Crystal & Case & Method & Remark & Result \\
\hline
bare Mo(110) & bis(cyclopentadienyl)dihydridomolybdenum adsorbed on a full inhibitor layer of acetic acid (bound by AcOH → C2H3O* + O* + ½ H2; 3.9 per nm²), less one molecule per cell,, 1.54 nm² cell & r²SCAN+rVV10 & not checked against measurements & energy of molecular adsorption, with negative values meaning bound -1.20 eV \\
N2H4(ads) → NH2NH(ads) + H(ads) on MeCp-covered Ir(111) (1.2 MeCp/nm²) & slab area 1.61 × 10⁻¹⁴ cm² per cell & optB88-vdW//rev-vdW-DF2 & the same calculation in rev-vdW-DF2 missed its lab check on clean surfaces' barriers; the clean surface's cell may differ in width & TS energy shift, covered minus clean surface, gas-referenced 0.31 eV \\